Y8Ir (P-3m1)
functional: PBEsol
density: 5.54 g/cm³
states at Fermi level: 1.62 per eV per atom